tetragonal WHfO4 (space group P-421m, tetragonal) by mBEEF → volume 11.8 Å^3/atom
trigonal Cu2Pd3Mg (space group P-3m1, trigonal), +3% (10-10) biaxial strain by GGA-PBEsol → volume 14.1 Å^3/atom